First-principles data

CrRuCo4Al2 (space group R-3m, No. 166)
functional: SevenNet-0 (machine-learned potential)
volume: 11.9 Å³ per atom

NaAg2InCl6 (space group R3, No. 146)
functional: r2SCAN
volume: 24.2 Å³ per atom

PtZn7Cd (space group Fmm2, No. 42)
functional: r2SCAN
volume: 14.8 Å³ per atom

MgTlO6I (space group P312, No. 149)
functional: PBEsol
volume: 12.2 Å³ per atom

GaH3 (space group R-3c), at 10 GPa
functional: r2SCAN
volume: 7.2 Å³ per atom

FeSi-type cobalt monosilicide, biaxial ε_∥ = +1.5%, (110) plane
functional: PBEsol
volume: 10.7 Å³ per atom

Zn2SbPO6 (space group Cmcm, No. 63)
functional: PBEsol
volume: 12.2 Å³ per atom

MgHg3S4 (space group C2/m, No. 12)
functional: SG4
volume: 20.5 Å³ per atom